First-principles data

Q: What does r2SCAN give for Y2B4O8(C2O4) (space group P-1, No. 2)?
A: The electronic permittivity by r2SCAN is 2.76.

Q: What does HSE06 give for Li2SiTeO6 (space group R3)?
A: The calculated least direct gap is 5.81 eV.

Experimentally, NaFePO4 (Pnma) has a density of 3.64 g/cm³ (marićite, calculated from X-ray cell).
Task: estimate the r2SCAN result for sodium iron phosphate (space group Pnma, No. 62).
Answer: density 3.74 g/cm³, energy above competing phases 10 meV/atom and cohesive energy 5.09 eV/atom

In the lab, CrO2 (P42/mnm) shows a formation enthalpy of -2.01 eV/atom (298 K).
Q: What does r²SCAN+U give for chromium dioxide (space group I41/amd, No. 141)?
A: The energy of formation is -1.99 eV/atom.